Calculated properties

crystal; space group; case; measured; functional; remark; result
orthorhombic barium orthosilicate; -; Al-on-Si substitution; -; HSE; -; "(0/-) charge transition level above the VBM 1.00 eV; (0/-) charge transition level below the CBM 5.42 eV"
AgBiF4; #123; Ag on the Bi site; -; r2SCAN with HSE06 band edges; further charges may be stable; "number of unpaired electrons in the -1 charge state 1; number of unpaired electrons in the -2 charge state 0.00"
Tl-1212 TlBa2PrCu2O7; -; (1 0 0) surface, outermost layer Tl0.5O (out of TlCu2O4), subsurface Ba2PrO3, from the bulk band edges; -; r²SCAN; 4f levels left out; EA 3.92 eV
yttrium hexaboride; #221; (1 1 1) surface, outermost layer 3 B, subsurface Y; YB6 (Pm-3m): work function 2.2 eV; r²SCAN; -; E_vac − EF 4.17 eV
monoclinic zirconia; #14; C-on-O substitution complexed with a N-on-O substitution; -; HSE; "C_O–N_O(+7) may not be converged; a level of C_O–N_O may be missing"; "metastable (7+/6+) charge transition level above the VBM 1.30 eV; metastable (7+/6+) charge transition level below the CBM 3.90 eV"
Hf7TiO16; P-1; (001) surface, ending in 2 O over HfTi, from the bulk band edges; -; HSE; -; ionisation energy 7.68 eV
Bi3TiO7; C2221; (111) surface, ending in O over O and Bi2O and, on the other side, ending in Ti over O; -; r²SCAN; -; "mean E_surf 0.52 J/m^2; mean tensile surface stress τ (in-plane average) 0.4 N/m"
Zn4V2O9; #4; Al-on-Zn substitution, site 2a at 0.28 0.7 0.39; -; HSE; further charges may be stable; "(+/0) charge transition level above the VBM 2.72 eV; (+/0) charge transition level below the CBM 1.27 eV"
potassium hexafluorogermanate; #164; -; -; r2SCAN with HSE06 band edges; only lower bounds; n-type pinning energy below the conduction band minimum 1.51 eV
Mg2NiO3; C2/m; -; -; r2SCAN+U; -; magnetization M 0.00 μB per atom
ytterbium chromite orthochromite; -; (1 0 0) surface, outermost layer 2 O, subsurface Yb; -; r²SCAN; -; outward shift δz of outer O atoms with respect to mid-slab -0.22 Å
CuGeSiP3; #8; (1 0 0) surface, outermost layer SiP, subsurface CuP; -; r²SCAN; -; E_vac − EF 5.08 eV